Simulation summary

[BEEF-vdW] tetragonal ClNdO₄Sb₂ (space group #123): magnetization M = 0.38 μB/atom